{"compound": "bare Ru(0001)", "system": "reaction HfCp2Me2 → C12H15Hf* + H* (by C-H scission; HfCp2Me2 = bis(cyclopentadienyl)dimethylhafnium) at a full inhibitor layer of trimethoxy(propyl)silane (bound by Si(nPr)(OMe)3 → SiC6H15O3* + ½ H2; 1.9 per nm²), 1.57 nm² cell", "method": "r2SCAN+rVV10", "remark": "an unconfirmed saddle; the inhibitors move aside, over an unknown barrier", "r‡(C–H) for the reacting atoms [Å]": 1.52, "r‡(H–Ru) for the reacting atoms [Å]": 1.66, "r‡(C–Ru) for the reacting atoms [Å]": 2.07}